Computed values

Crystal; System; Method; Remark; Result
amorphous 2:1:2 indium-gallium-zinc oxide; O atom (bonded to 1 In, 2 Ga and 1 Zn at 1.85 to 2.19 Å), defect-free, quenched sample 1; LAK on r2SCAN geometries; "such values missed their lab check; a learned potential made the glass"; electric quadrupole coupling constant C_Q of the O-17 nucleus 2.48 MHz
amorphous InGaZnO4; "O atom (bonded to 1 In and 2 Ga; 2.86 Å from the defect) at an O vacancy holding one H (charge -1; as H on metal; the missing O was bonded to 1 In and 2 Ga; nearest metals Ga at 1.5 Å, Zn at 1.6 Å, Zn at 2.3 Å, Ga at 2.5 Å and Ga at 3.0 Å)"; r2SCAN; "such values missed their lab check; a learned potential made the glass; metals trap two of the electrons, and in HSE06 such forms are almost never as stable as charge +1"; "electric quadrupole coupling constant C_Q of the O-17 nucleus 6.08 MHz; EFG asymmetry parameter η 0.09"
amorphous In-Ga-Zn oxide (In:Ga:Zn = 2:2:1); O atom (bonded to 2 In and 1 Ga at 1.81 to 2.13 Å) (the lower in coupling of 2 such), defect-free, quenched sample 3; HSE06 on r2SCAN geometries; "such values missed their lab check; a learned potential made the glass"; electric quadrupole coupling constant C_Q of the O-17 nucleus 4.88 MHz
amorphous Ga-Zn oxide (Ga:Zn = 5:1); "O atom (bonded to 2 Ga and 1 Zn; 3.13 Å from the defect) at interstitial H (charge -1; as H on metal; nearest metals Ga at 1.5 Å, Ga at 2.0 Å, Ga at 3.2 Å, Zn at 3.3 Å and Ga at 3.6 Å)"; LAK on r2SCAN geometries; "such values missed their lab check; a learned potential made the glass; usually not the lowest form at this charge; includes a lasting rearrangement of the glass"; electric quadrupole coupling constant C_Q of the O-17 nucleus 4.48 MHz
amorphous 1:3:2 indium-gallium-zinc oxide; "O atom (bonded to 1 In and 2 Zn; 3.90 Å from the defect) at interstitial H (charge +1; as a hydroxyl; nearest metals Zn at 2.5 Å, In at 2.7 Å, Zn at 2.8 Å, Ga at 3.0 Å and Zn at 3.0 Å)"; r2SCAN; "such values missed their lab check; a learned potential made the glass"; "electric quadrupole coupling constant C_Q of the O-17 nucleus 5.36 MHz; EFG asymmetry parameter η 0.54"
amorphous 4:2:3 indium-gallium-zinc oxide; "O atom (bonded to 3 In; 3.22 Å from the defect) at interstitial H (charge -1; as H on metal; nearest metals In at 1.9 Å, In at 1.9 Å, Zn at 3.5 Å, Zn at 3.5 Å and In at 3.6 Å)"; HSE06 on r2SCAN geometries; "such values missed their lab check; a learned potential made the glass; usually not the lowest form at this charge; includes a lasting rearrangement of the glass"; electric quadrupole coupling constant C_Q of the O-17 nucleus 5.66 MHz
amorphous In-Ga-Zn oxide (In:Ga:Zn = 2:3:1); "O atom (bonded to 1 In, 1 Ga and 1 Zn; 2.78 Å from the defect) at an O vacancy holding two H (charge 0; as two H on metals; the missing O was bonded to 2 In, 1 Ga and 1 Zn; nearest metals In at 1.8 Å, Ga at 2.1 Å, Zn at 2.4 Å, In at 2.4 Å and In at 3.4 Å)"; HSE06 on r2SCAN geometries; "such values missed their lab check; a learned potential made the glass"; electric quadrupole coupling constant C_Q of the O-17 nucleus 5.83 MHz
amorphous In2O3; "O atom (neighbours In at 2.10 Å (which has 5 O), In at 2.21 Å (6 O), In at 2.21 Å (6 O); 2.48 Å from the defect) at an O vacancy (charge +2; the missing O was bonded to 3 In; nearest metals In at 2.5 Å, In at 2.7 Å, In at 2.8 Å, In at 2.9 Å and In at 3.6 Å)"; HSE06 on r2SCAN geometries; "such values missed their lab check; a learned potential made the glass"; "electric quadrupole coupling constant C_Q of the O-17 nucleus 3.62 MHz; EFG asymmetry parameter η 0.32"
amorphous 5:1:3 indium-gallium-zinc oxide; "O atom (bonded to 2 In and 2 Zn; 3.02 Å from the defect) at an O vacancy holding one H (charge -1; as H on metal; the missing O was bonded to 3 In and 1 Zn; nearest metals In at 1.9 Å, Zn at 2.3 Å, In at 2.3 Å, In at 2.5 Å and In at 3.7 Å)"; HSE06 on r2SCAN geometries; "such values missed their lab check; a learned potential made the glass; it may ionize in a larger cell; metals trap two of the electrons, and in HSE06 such forms are almost never as stable as charge +1"; electric quadrupole coupling constant C_Q of the O-17 nucleus 2.05 MHz
a-In-Zn-O (cation ratio In:Zn = 5:1); O atom (bonded to 3 In at 2.13 to 2.20 Å), defect-free, quenched sample 1; r2SCAN with semicore states; "such values missed their lab check; a learned potential made the glass"; electric quadrupole coupling constant C_Q of the O-17 nucleus 2.06 MHz
amorphous 3:2:1 indium-gallium-zinc oxide; O atom (bonded to 2 In and 2 Zn at 1.95 to 2.26 Å), defect-free, quenched sample 1; r2SCAN with semicore states; "such values missed their lab check; a learned potential made the glass; the sign means little, as η is near 1"; electric quadrupole coupling constant C_Q of the O-17 nucleus -1.01 MHz
a-In-Ga-O (cation ratio In:Ga = 1:2); O atom (bonded to 1 In and 2 Ga at 1.83 to 2.15 Å), defect-free, quenched sample 2; LAK on r2SCAN geometries; "such values missed their lab check; a learned potential made the glass"; electric quadrupole coupling constant C_Q of the O-17 nucleus 5.89 MHz
amorphous 1:1:2 indium-gallium-zinc oxide; "O atom (bonded to 1 In, 1 Ga and 2 Zn; 3.21 Å from the defect) at an O vacancy holding two H (charge 0; as two H on metals; the missing O was bonded to 1 In, 1 Ga and 2 Zn; nearest metals In at 1.9 Å, Zn at 2.4 Å, Zn at 2.4 Å, Ga at 2.7 Å and Zn at 3.4 Å)"; HSE06 on r2SCAN geometries; "such values missed their lab check; a learned potential made the glass; includes a lasting rearrangement of the glass"; electric quadrupole coupling constant C_Q of the O-17 nucleus 3.20 MHz
amorphous 1:1:4 indium-gallium-zinc oxide; "O atom (bonded to 1 Ga and 3 Zn; 2.74 Å from the defect) at an O vacancy holding one H (charge +1; as H on metal; the missing O was bonded to 1 In and 3 Zn; nearest metals Zn at 1.7 Å, Zn at 1.9 Å, In at 2.2 Å, Zn at 2.5 Å and Ga at 3.6 Å)"; r2SCAN; "such values missed their lab check; a learned potential made the glass"; "electric quadrupole coupling constant C_Q of the O-17 nucleus -3.15 MHz; EFG asymmetry parameter η 0.32"
a-In-Ga-O (cation ratio In:Ga = 2:1); "O atom (bonded to 3 In and 1 Ga; 2.89 Å from the defect) at an O vacancy holding one H (charge -1; as H on metal; the missing O was bonded to 2 In and 1 Ga; nearest metals In at 1.8 Å, In at 2.2 Å, Ga at 2.9 Å, Ga at 3.2 Å and Ga at 3.2 Å)"; LAK on r2SCAN geometries; "such values missed their lab check; a learned potential made the glass; it may ionize in a larger cell; metals trap two of the electrons, and in HSE06 such forms are almost never as stable as charge +1"; electric quadrupole coupling constant C_Q of the O-17 nucleus -3.50 MHz
amorphous In-Ga-Zn oxide (In:Ga:Zn = 3:1:2); "O atom (bonded to 2 In, 1 Ga and 1 Zn; 3.88 Å from the defect) at an O vacancy holding one H (charge +1; as H on metal; the missing O was bonded to 4 In; nearest metals In at 2.0 Å, In at 2.3 Å, In at 2.4 Å, In at 2.4 Å and In at 3.4 Å)"; HSE06 on r2SCAN geometries; "such values missed their lab check; a learned potential made the glass; the structure isn't a minimum in HSE06; includes a lasting rearrangement of the glass"; electric quadrupole coupling constant C_Q of the O-17 nucleus 3.99 MHz
a-In-Zn-O (cation ratio In:Zn = 1:1); "O atom (bonded to 3 In and 1 Zn; 3.48 Å from the defect) at interstitial H (charge +1; as a hydroxyl; nearest metals Zn at 2.4 Å, Zn at 2.6 Å, In at 2.6 Å, In at 2.8 Å and In at 3.0 Å)"; HSE06 on r2SCAN geometries; "such values missed their lab check; a learned potential made the glass"; electric quadrupole coupling constant C_Q of the O-17 nucleus 2.49 MHz
a-Ga-Zn-O (cation ratio Ga:Zn = 1:2); "O atom (bonded to 1 Ga and 3 Zn; 3.95 Å from the defect) at interstitial H (charge -1; as H on metal; nearest metals Zn at 1.6 Å, Zn at 1.8 Å, Ga at 2.8 Å, Ga at 2.9 Å and Ga at 3.1 Å)"; r2SCAN; "such values missed their lab check; a learned potential made the glass; usually not the lowest form at this charge"; "electric quadrupole coupling constant C_Q of the O-17 nucleus -2.87 MHz; EFG asymmetry parameter η 0.66"
amorphous Ga-Zn oxide (Ga:Zn = 1:5); "O atom (bonded to 1 Ga and 3 Zn; 2.80 Å from the defect) at interstitial H (charge -1; as a hydroxyl; nearest metals Zn at 2.3 Å, Zn at 2.4 Å, Ga at 2.5 Å, Zn at 2.5 Å and Zn at 2.6 Å)"; r2SCAN; "such values missed their lab check; a learned potential made the glass; it may ionize in a larger cell; metals trap two of the electrons, and in HSE06 such forms are almost never as stable as charge +1; includes a lasting rearrangement of the glass"; "electric quadrupole coupling constant C_Q of the O-17 nucleus -1.83 MHz; EFG asymmetry parameter η 0.88"
amorphous In-Ga oxide (In:Ga = 1:1); "O atom (bonded to 1 In and 2 Ga; 3.66 Å from the defect) at interstitial H (charge -1; as H on metal; nearest metals In at 1.8 Å, Ga at 2.3 Å, Ga at 2.9 Å, In at 3.0 Å and Ga at 3.2 Å)"; HSE06 on r2SCAN geometries; "such values missed their lab check; a learned potential made the glass; usually not the lowest form at this charge"; electric quadrupole coupling constant C_Q of the O-17 nucleus 5.47 MHz
amorphous 3:1:1 indium-gallium-zinc oxide; O atom (bonded to 3 In at 2.08 to 2.17 Å), defect-free, quenched sample 3; HSE06 on r2SCAN geometries; "such values missed their lab check; a learned potential made the glass"; electric quadrupole coupling constant C_Q of the O-17 nucleus -4.32 MHz
amorphous In-Ga-Zn oxide (In:Ga:Zn = 5:1:6); "O atom (bonded to 2 In and 1 Zn; 3.22 Å from the defect) at interstitial H (charge -1; as H on metal; nearest metals In at 1.8 Å, Zn at 2.2 Å, Zn at 2.5 Å, Zn at 3.2 Å and In at 3.3 Å)"; r2SCAN; "such values missed their lab check; a learned potential made the glass; usually not the lowest form at this charge"; "electric quadrupole coupling constant C_Q of the O-17 nucleus 3.10 MHz; EFG asymmetry parameter η 0.75"
amorphous In-Ga oxide (In:Ga = 3:1); "O atom (bonded to 3 Ga; 2.94 Å from the defect) at an O vacancy holding one H (charge +1; as H on metal; the missing O was bonded to 1 In and 2 Ga; nearest metals Ga at 2.1 Å, In at 2.3 Å, Ga at 2.7 Å, Ga at 3.3 Å and In at 3.5 Å)"; r2SCAN; "such values missed their lab check; a learned potential made the glass"; "electric quadrupole coupling constant C_Q of the O-17 nucleus 4.37 MHz; EFG asymmetry parameter η 0.61"
amorphous In-Ga-Zn oxide (In:Ga:Zn = 2:1:1); O atom (bonded to 2 In and 1 Ga at 1.87 to 2.13 Å), defect-free, quenched sample 1; LAK on r2SCAN geometries; "such values missed their lab check; a learned potential made the glass"; electric quadrupole coupling constant C_Q of the O-17 nucleus 1.99 MHz